First-principles data

Formula; Space group; Method; Theoretical density [g/cm³]; Energy above the convex hull of competing phases [meV atom⁻¹]; Cohesive energy of the solid [eV per atom]; DOS at the Fermi level [per eV per atom]
Ag2FeMg; P4/nmm, No. 129; DFT (r2SCAN); 7.54; 93; 3.05; 0.41